We ran r2SCAN+U on Am₅V₂O₁₂ (C2/m, monoclinic) and found that its ΔEf is -3.1 eV/atom.
When KTlAsSe₃ (Pmmn, orthorhombic) is calculated with r2SCAN+rVV10, the DOS(EF) (with SOC) is 0.08 per eV per atom.
When Rb3OsH7 (Fmm2) is calculated with r2SCAN shifted to the HSE06 gap, the long-wavelength index of refraction is 1.80, the electronic dielectric constant is 3.24, the real part of the complex refractive index at 589 nm is 1.84, the long-wavelength birefringence is 0.030, the optical birefringence at 589 nm is 0.040 and the Abbe number Vd is 28.
We ran r2SCAN meta-GGA on MnPt₅ (C2/m, monoclinic) and found that its Mn 3d projected DOS at the Fermi level (states/eV per Mn atom) is 0.25 and its Pt 5d projected DOS at the Fermi level (states/eV per Pt atom) is 1.13.
When HoIr₃B₂ (P6/mmm, hexagonal) is calculated with r2SCAN meta-GGA, the λ_dip (reflectance) is 690 nm and the reflectance at the dip is 51 %.
When C₁₇H₂₆N₂O₉ (P1, triclinic) is calculated with HSE06 hybrid DFT, the theoretical band-gap energy is 5.8 eV.
When CuZnP (R3m, rhombohedral) is calculated with r2SCAN meta-GGA, the ρλ figure of merit along the worst transport axis is 148 ×10⁻¹⁶ Ω m².
When YZnAl (P63/mmc) is calculated with r2SCAN meta-GGA, the bare Drude plasma energy is 4.31 eV, the minimum Drude plasma frequency over polarization directions is 3.67 eV, the energy of the lowest-lying plasmon is 13.64 eV, the −ε1/ε2 at 633 nm is 0.31, the solar-weighted absorptance of an optically thick sample is 45 % and the luminous transmittance T_lum for a 10 nm thin film is 44 %.
When Y₂BiAs (P6₃/mmc, hexagonal) is calculated with HSE06 hybrid DFT, the theoretical band gap with SOC is 0.00 eV.
When Pt₂MnAl (P4/mmm, tetragonal) is calculated with r2SCAN meta-GGA, the magnetic moment per atom is 0.0 μB per atom.
We ran r2SCAN+rVV10 on CsNa₂Cd₂Cl₇ (I4/mmm, tetragonal) and found that its ΔE(VB1–VB2) is 0.00 eV.
We ran r2SCAN meta-GGA on Ti2Fe2RhPtGa2 (P-4m2) and found that its Ti 3d projected DOS at the Fermi level (states/eV per Ti atom) is 0.28, its Fe 3d projected DOS at the Fermi level (states/eV per Fe atom) is 0.43, its Rh 4d projected DOS at the Fermi level (states/eV per Rh atom) is 0.20, its Pt 5d projected DOS at the Fermi level (states/eV per Pt atom) is 0.12, its Ga 4s projected DOS at the Fermi level (states/eV per Ga atom) is 0.014 and its Ga 4p projected DOS at the Fermi level (states/eV per Ga atom) is 0.12.
We ran r2SCAN meta-GGA on Hf₄C₂Bi (R3̄m, rhombohedral) and found that its bare plasma frequency ωpl is 4.06 eV, its root mean square (RMS) electron velocity on the Fermi surface is 4.72 ×10⁵ m/s, its figure of merit ρ0λ is 15.6 ×10⁻¹⁶ Ω m², its smallest principal plasma frequency is 2.60 eV, its largest principal plasma frequency is 4.62 eV and its best-axis ρλ is 12.8 ×10⁻¹⁶ Ω m².
When Cu4Se5S (Pmmn) is calculated with r2SCAN meta-GGA, the ΔEf is -0.1 eV/atom.
When HfSnSb (P4/nmm) is calculated with r2SCAN meta-GGA, the bare plasma frequency ωpl is 4.66 eV, the root mean square (RMS) electron velocity on the Fermi surface is 7.19 ×10⁵ m/s, the figure of merit ρ0λ is 17.7 ×10⁻¹⁶ Ω m², the smallest principal plasma frequency is 2.60 eV, the largest principal plasma frequency is 5.41 eV and the best-axis ρλ is 13.3 ×10⁻¹⁶ Ω m².
When ScZr₂Pt₂ (P4/mbm, tetragonal) is calculated with r2SCAN meta-GGA, the DOS(EF) (with SOC) is 0.78 per eV per atom and the binding energy per atom relative to free atoms (SOC included) is 6.08 eV/atom.
We ran r2SCAN meta-GGA on Sc₂Pt₂Ga₃Al (Cm, monoclinic) and found that its shear modulus μ is 60.2 GPa, its Young's modulus of elasticity is 156 GPa, its Poisson's ratio ν is 0.30, its ρ is 8.77 g/cm³, its incompressibility K is 127 GPa and its universal anisotropy index (5G_V/GR + KV/KR − 6) is 0.76.
When Ge₂O₃ (R3̄, rhombohedral) is calculated with r2SCAN+rVV10, the average QTAIM charge of Ge is 1.96 e and the average QTAIM charge of O is -1.31 e.
When KCeTiO₄ (P4/nmm, tetragonal) is calculated with r2SCAN+U, the average Bader volume of K is 18.5 Å3, the average Bader volume of Ce is 17.2 Å3, the average Bader volume of Ti is 7.0 Å3 and the average Bader volume of O is 13.9 Å3.
We ran r2SCAN meta-GGA on TlCrOsO6 (P312) and found that its Tl 6s PDOS per atom integrated over occupied states is 0.9, its normalized first moment of the occupied Tl 6s projected density of states about EF is -5.86 eV, its Tl 6p PDOS per atom integrated over occupied states is 0.6, its normalized first moment of the occupied Tl 6p projected density of states about EF is -4.94 eV, its Cr 3d PDOS per atom integrated over occupied states is 4.0 and its normalized first moment of the occupied Cr 3d projected density of states about EF is -2.63 eV.
We ran r2SCAN+rVV10 shifted to the HSE06 gap on Ba5Ga4Se10 (Fmm2) and found that its direct absorption onset at α = 1 μm⁻¹ is 3.19 eV, its theoretical absorption onset energy minus bandgap is 0.35 eV, its direct absorption onset at α = 10 μm⁻¹ is 3.37 eV, its optical absorption coefficient for vertical transitions at a wavelength of 589 nm is 0.00 per μm and its maximum theoretical PV efficiency for a 0.5-micrometer-thick absorber (direct absorption only) is 2.8 %.
We ran r2SCAN+rVV10 on Sr3CrP3 (Cmce) and found that its mean atomic spin moment of chromium including its induced spin density is 3 μ_B.
When Ag₄Au₅Al (P4/mmm, tetragonal) is calculated with r2SCAN meta-GGA, the bare plasma frequency ωpl is 7.07 eV, the root mean square (RMS) electron velocity on the Fermi surface is 11.4 ×10⁵ m/s, the figure of merit ρ0λ is 11.8 ×10⁻¹⁶ Ω m², the smallest principal plasma frequency is 6.81 eV, the largest principal plasma frequency is 7.20 eV and the best-axis ρλ is 10.7 ×10⁻¹⁶ Ω m².
When the 99Ru Mössbauer spectrum of NdRuSi₂ (P2₁/m, monoclinic) is calculated with r2SCAN meta-GGA, the isomeric shift of ruthenium referred to Ru metal is -0.26 mm/s, the signed quadrupole coupling constant (QCC) of Ru is -0.25 mm/s, the electric field gradient Vzz at Ru is -3.19 ×10²¹ V/m² and the EFG asymmetry parameter η at the Ru site is 0.24.
We ran r2SCAN meta-GGA on TmNi₄P₂ (P4₂/mnm, tetragonal) and found that its 400–700 nm absorption cross section per volume of a sphere in water in the small-particle limit is 21 μm²/μm³ and its 700–1350 nm absorption cross section per volume of a sphere in water in the small-particle limit is 6.3 μm²/μm³.
We ran r2SCAN+rVV10 on C₂H₅KN₃O₃PS₂ (P1̄, triclinic) and found that its average Bader volume of K is 21.1 Å3, its average Bader volume of C is 4.1 Å3, its average Bader volume of P is 6.7 Å3, its average Bader volume of O is 18.5 Å3, its average Bader volume of N is 14.4 Å3 and its average Bader volume of H is 2.3 Å3.
When Pt₂Ga₂Bi (I4/mmm, tetragonal) is calculated with r2SCAN meta-GGA, the K0 is 122 GPa.
We ran r2SCAN meta-GGA on Ca2Ir5InB2 (P4/mbm) and found that its 400–700 nm absorption cross section per volume of a sphere in water in the small-particle limit is 15 μm²/μm³ and its 700–1350 nm absorption cross section per volume of a sphere in water in the small-particle limit is 7.7 μm²/μm³.
When Ba2BiV2O7(PO4) (P21/c) is calculated with r2SCAN shifted to the HSE06 gap, the long-wavelength index of refraction is 1.98, the electronic dielectric constant is 3.91, the real part of the complex refractive index at 589 nm is 2.03, the long-wavelength birefringence is 0.092, the optical birefringence at 589 nm is 0.106 and the Abbe number Vd is 28.
When the 151Eu Mössbauer spectrum of EuCoO₃ (Pnma, orthorhombic) is calculated with r2SCAN meta-GGA, the Eu isomer shift relative to EuF₃ is 0.0 mm/s.
When monoclinic As₂Se₃ is calculated with GW (G₀W₀@r2SCAN), the theoretical band-gap energy is 2.2 eV. In the lab, As2Se3 (P21/c) shows a band gap of 1.85 eV.
When Ca₄Bi₂O (P2₁/m, monoclinic) is calculated with r2SCAN+rVV10, the hole effective mass along a direction 20° from [101] is 0.16 m_e, the hole effective mass along [101̄] is 1.0 m_e and the hole effective mass along b is 1.5 m_e.